## Cd2STe (R3m, #160)
DFT (r2SCAN) results
atomic volume: 30.1 Å3/atom

## Rb3KCr2F12 (P-4m2, #115)
PBE+U results
calculated band gap on the k-point mesh, which may exceed the true gap (0 if below 0.1 eV): 1.92 eV

## Ge2S3Se, two-dimensional (2D) nanosheet
PBE+SOC results
remark: doubtful
electron affinity χ: 5.57 eV

## Ti2Cr2AlN3 (P63mc, #186), -4.5% biaxial strain in the (0001) plane
optB88-vdW results
remark: doubtful: a reported test of magnetic order or of stability may not show what is said of it
spin polarization P close to the Fermi level: 28.73 %
largest local magnetic moment (spin contribution): 2.183 μB

## In2PAs (P-4m2, #115)
PET-OMAD-S (machine-learned potential) results
lowest q = 0 optical phonon frequency ν_opt (minus sign if imaginary): 58.38 cm⁻¹

## WTiMoS6, sheet, +1% uniaxial strain in its plane, at right angles to a shortest lattice vector, other dimensions held
DFT-PBE results
mean NN distance: 2.410 Å
vertical distance between the top and bottom atoms: 3.186 Å
shortest center-to-vertex distance in the S coordination polyhedron: 2.392 Å
longest center-to-vertex distance in the S coordination polyhedron: 2.519 Å

## Na2MgZnAs2 (P-4m2, #115)
DFT-PBEsol results
atomic volume: 21.1 Å3/atom

## La2CoIn5Ga5 (I-4m2, #119), -0.5% biaxial strain in the (100) plane
DFT (r2SCAN) results
atomic volume: 22.8 Å3/atom

## B4 MgO, at 3 GPa
PW91 results
hole eff. mass (directional harmonic avg.): 0.870 m0

## hcp Rh (P63/mmc)
DFT-PBE results
density of states N(E) averaged over approximately EF ± 0.2 eV: 1.713 states/eV per atom
average vF: 3.918 10⁵ m/s

## InGa2P2As (P3m1, #156), at 2 GPa
DFT-PBEsol results
lowest q = 0 optical phonon frequency ν_opt (minus sign if imaginary): 42.56 cm⁻¹

## HfPtS4, two-dimensional (2D) nanosheet, +0.5% biaxial strain in its plane
DFT-PBE results
ionization energy: 6.01 eV